According to DFT-r2SCAN, Mo incorporated on the Zr sublattice (site 2 of 4) in Zr$_5$Te$_6$ in P-3m1, #164 (substitution level 1/15) has a density of states within about 0.4 eV of the Fermi level of 0.598 states/eV per atom.